First-principles data

## SeSn6Te5 (space group C2/m)
DFT (LDA) results
formation energy per atom: -0.3 eV per atom

## Al5AsN3P (space group C222)
DFT-PBEsol results
formation energy per atom: -0.8 eV per atom

## Cr5MgS8 (space group F-43m)
r2SCAN-L results
formation energy per atom: -1.0 eV per atom

## AuSbSn (space group P3m1)
DFT-HSE06 results
remark: doubtful: it includes the strain energy of another functional's geometry
formation energy per atom: 0.0 eV per atom

## InIr2Ta (space group P4/mmm)
RPA@PBEsol results
remark: doubtful: it includes the strain energy of another functional's geometry
formation energy per atom: -0.3 eV per atom

## LaNiSb (space group P63/mmc)
DFT-HSE06 results
formation energy per atom: -1.0 eV per atom

## Hf2PtNi3Al2 (space group P3m1)
DFT-r2SCAN results
formation energy per atom: -0.8 eV per atom

## BaLi4P2 (space group R-3m)
DFT-PBEsol results
formation energy per atom: -0.8 eV per atom

## BaCaNbO6Ta (space group F-43m)
DFT-HSE06 results
remark: doubtful: it includes the strain energy of another functional's geometry
formation energy per atom: -2.8 eV per atom

## Co9Cr2Ti (space group P4/mmm)
DFT (LDA) results
remark: doubtful: it includes the strain energy of another functional's geometry
formation energy per atom: -0.2 eV per atom

## Ru4Sc3V (space group R-3m)
DFT-r2SCAN results
formation energy per atom: -0.6 eV per atom

## NbS4Ta (space group P2/m)
SevenNet-0 (machine-learned potential) results
remark: doubtful: it includes the strain energy of another functional's geometry
formation energy per atom: -1.0 eV per atom

## HfNbPt2Te8 (space group C2/m)
DFT-HSE06 results
remark: doubtful: it includes the strain energy of another functional's geometry
formation energy per atom: -0.6 eV per atom

## BaGa2GeZn (space group I-4m2)
DFT-r2SCAN results
formation energy per atom: -0.4 eV per atom

## Sc4AsS4 (space group C2/m)
DFT (LDA) results
formation energy per atom: -2.1 eV per atom

## Al4CdP4Se (space group R3m)
SCAN results
remark: doubtful: it includes the strain energy of another functional's geometry
formation energy per atom: -0.7 eV per atom

## CuNiPdSn (space group Pmmm)
optB86b-vdW results
formation energy per atom: -0.2 eV per atom

## Bi5As4Te (space group Immm)
PET-OMat-S (machine-learned potential) results
formation energy per atom: 0.0 eV per atom

## Hf10Ga6N (space group P-31m)
DFT-r2SCAN results
formation energy per atom: -0.7 eV per atom

## IrNbPb (space group F-43m)
PET-OMat-S (machine-learned potential) results
formation energy per atom: -0.1 eV per atom

## Ni3Cu2 (space group R-3m)
RPA@PBEsol results
remark: doubtful: it includes the strain energy of another functional's geometry
formation energy per atom: 0.0 eV per atom

## Na2US3 (space group C2/m)
mBEEF results
remark: doubtful: the cell isn't fully relaxed
formation energy per atom: -1.5 eV per atom

## CdIn4Se7 (space group C2/c)
DFT-PBEsol results
formation energy per atom: -0.4 eV per atom

## HgMg4S2Te3 (space group R3m)
r2SCAN-L results
remark: doubtful: it includes the strain energy of another functional's geometry
formation energy per atom: -1.0 eV per atom